Compound	Symmetry	Method	Result	measured
orthorhombic LiSrGaAs2	Cmme, #67	r2SCAN	volume per atom 22.3 Å³/atom	-
HfNiBe	Pnma	r2SCAN	volume per atom 13.2 Å³/atom	-
Li4Mn2N2S	I4/mmm	r2SCAN+rVV10	volume per atom 11.5 Å³/atom	-
orthorhombic LiInSe2	Pna21, #33	HSE06	theoretical direct band gap 2.64 eV; volumetric mass density 4.38 g/cm^3; E_compound − E_competing phases -83 meV per atom	band gap 2.86 eV, density 4.47 g/cm³ (orthorhombic)
kieserite-type MgSeO4·H2O	-	r2SCAN	volume per atom 10.7 Å³/atom	-
tetragonal CuMn2InSe4	P42/nmc, #137	PBE	volumetric mass density 4.59 g/cm^3; E_compound − E_competing phases 44 meV per atom; E_coh per atom 3.41 eV/atom	-
orthorhombic CsSi2O3N	Imma, #74	r2SCAN+rVV10	volumetric mass density 3.76 g/cm^3; E_compound − E_competing phases 23 meV per atom; E_coh per atom 5.85 eV/atom	-
RbCrS2	R-3m	HSE06	theoretical direct band gap 2.79 eV	-